{"formula": "α-cristobalite SiO2(101) with 4.9 OCH3 per nm²", "case": "reaction OMe* + MoOCl4 → MoOCl4(OMe)* (bound by one of its O in the place of that OMe), 1.63 nm² cell", "xc": "ωB97M-V//r²SCAN+rVV10", "remark": "r2SCAN+rVV10 missed its lab check on barriers; an unconfirmed saddle", "activation barrier (from the adsorbed state) [eV]": 1.50, "transition-state energy (relative to the separated reactants) [eV]": 0.69}
{"formula": "bare amorphous Al2O3", "case": "reaction Ru(dmbd)(CO)3 → RuC9H10O3* (in which its C bonds to the surface's O; Ru(dmbd)(CO)3 = tricarbonyl(2,3-dimethylbutadiene)ruthenium), 1.11 nm² cell, gas at 10 Pa", "xc": "transition-state theory on rev-vdW-DF2//r²SCAN+rVV10", "remark": "this method missed its lab check on sticking probabilities; one patch of a glass that a learned potential made; the product can fall back, so it assumes a further step that takes 1 s", "log10 of the net rate per site in s⁻¹, ignoring competing reactions (150 °C)": -4.1, "log10 of the net rate per site in s⁻¹, ignoring competing reactions (250 °C)": -6.4, "log10 of the net rate per site in s⁻¹, ignoring competing reactions (350 °C)": -8.0, "log10 of the net rate per site in s⁻¹, ignoring competing reactions (450 °C)": -9.1}
{"formula": "bare W(110)", "case": "MoCl5 adsorbed on a full inhibitor layer of aniline (bound by aniline → C6H6N* + ½ H2; 2.7 per nm²), 1.48 nm² cell", "xc": "optB88-vdW//r²SCAN+rVV10", "remark": "not checked against measurements; the inhibitors move aside, over an unknown barrier", "molecular adsorption energy (negative if bound) [eV]": -3.86}
{"formula": "bare Cu(100) surface", "case": "reaction Hf(NMe2)4 → Hf(NMe2)3* + NMe2* (Hf(NMe2)4 = tetrakis(dimethylamido)hafnium) at a full inhibitor layer of aniline (bound by aniline → C6H6N* + ½ H2; 3.9 per nm²), 1.01 nm² surface unit cell, gas-phase pressure of 10 Pa", "xc": "transition-state theory on r²SCAN+rVV10", "remark": "not checked against measurements; a higher saddle may lie on the way; a lower path may exist; an unconfirmed saddle; the inhibitors move aside, over an unknown barrier; with estimated vibrations", "log10 of the prefactor of the reaction from the adsorbed state in s⁻¹ (250 °C)": 9.9, "log10 of the rate constant of the reaction from the adsorbed state in s⁻¹ (250 °C)": -17.3}
{"formula": "bare NiAl(110)", "case": "reaction Hf(NMe2)4 → C8H23HfN4* + H* (by C-H scission; Hf(NMe2)4 = tetrakis(dimethylamido)hafnium) at a full inhibitor layer of butanethiol (bound by BuSH → C4H9S* + ½ H2; 6.5 per nm²), less one molecule per cell,, 0.92 nm² cell", "xc": "r²SCAN+rVV10", "remark": "not checked against measurements; a lower path may exist; a surface atom is drawn up, over an unknown barrier; from a constrained structure, not a true saddle; the reference layer relaxed to a lower form", "transition-state energy (relative to the separated reactants) [eV]": 3.95, "activation barrier (from the adsorbed state) [eV]": 4.80, "shift of the transition-state energy by the inhibitor (inhibited less uninhibited surface, each at its best site) [eV]": 5.44}
{"formula": "amorphous MoO3 with 4.1 OH/nm² (model of the native oxide on Mo)", "case": "reaction O-H* + Ru(EtCp)2 → O-Ru(EtCp)* + EtCpH (Ru(EtCp)2 = bis(ethylcyclopentadienyl)ruthenium) at a full inhibitor layer of pyridine (bound by pyridine → C5H4N* + H*; 2.0 per nm²), 1.46 nm² surface unit cell, gas-phase pressure of 10 Pa", "xc": "transition-state theory on rev-vdW-DF2//r²SCAN+rVV10", "remark": "not checked against measurements; a structure isn't fully relaxed; its electronic state is in doubt; one patch of a glass that a learned potential made; with estimated vibrations", "Arrhenius activation energy of desorption of the gaseous product (250 °C) [eV]": 0.96, "log10 of the rate constant of desorption of the gaseous product in s⁻¹ (250 °C)": 9.4}
{"formula": "bare Ru(10-10) surface", "case": "reaction MoCl5 → MoCl4* + Cl* at a full inhibitor layer of aniline (bound by aniline → C6H6N* + ½ H2; 3.3 per nm²), 0.92 nm² of surface per supercell", "xc": "r²SCAN+rVV10", "remark": "not checked against measurements; its electronic state is in doubt; r2SCAN+rVV10's magnetism here may be an artefact; the inhibitors move aside, over an unknown barrier", "transition-state energy (relative to the separated reactants) [eV]": -1.18, "shift of the transition-state energy by the inhibitor (inhibited less uninhibited surface, each at its best site) [eV]": 5.96}
{"formula": "amorphous HfO2 with 6.7 OH/nm²", "case": "butylsilane adsorbed, 1.19 nm² surface unit cell, gas-phase pressure of 10 Pa", "xc": "transition-state theory on HSE06-D3(BJ)//r²SCAN+rVV10", "remark": "not checked against measurements; one patch of a glass that a learned potential made", "log10 of the equilibrium fractional coverage by the intact molecule, ignoring reactions (250 °C)": -3.7}
{"formula": "bare TiN(100)", "case": "Mo(CO)6 adsorbed on a full inhibitor layer of CF3COOH (bound by CF3COOH → C2O2F3* + ½ H2; 5.6 per nm²), 1.78 nm² cell, gas at 10 Pa", "xc": "transition-state theory on optB88-vdW//r²SCAN+rVV10", "remark": "not checked against measurements; with estimated vibrations", "log10 of the equilibrium fractional coverage by the intact molecule, ignoring reactions (250 °C)": -9.0}
{"formula": "a-WO3 surface (4.1 OH nm⁻²) representing the native oxide of tungsten", "case": "tricarbonyl(1,3-cyclohexadiene)ruthenium adsorbed, 1.46 nm² surface unit cell, gas-phase pressure of 10 Pa", "xc": "transition-state theory on HSE06-D3(BJ)//r²SCAN+rVV10", "remark": "not checked against measurements; one patch of a glass that a learned potential made", "log10 of the equilibrium fractional coverage by the intact molecule, ignoring reactions (250 °C)": -5.7}
{"formula": "amorphous Ta2O5 with 4.7 OH/nm²", "case": "reaction C2H5O* + H2O → EtOH + OH* at a full inhibitor layer of ethanol (bound by EtOH + OH* → C2H5O* + H2O; 4.7 per nm²), 1.27 nm² surface unit cell, gas-phase pressure of 10 Pa", "xc": "transition-state theory on ωB97M-V//r²SCAN+rVV10", "remark": "r2SCAN+rVV10 missed its lab check on layers' densities and losses; one patch of a glass that a learned potential made; the loss may only thin the layer; the slab has a lower form", "log10 of the net rate per site in s⁻¹, ignoring competing reactions (150 °C)": 0.1, "log10 of the net rate per site in s⁻¹, ignoring competing reactions (250 °C)": 0.2, "log10 of the net rate per site in s⁻¹, ignoring competing reactions (350 °C)": 0.3, "log10 of the net rate per site in s⁻¹, ignoring competing reactions (450 °C)": 0.4}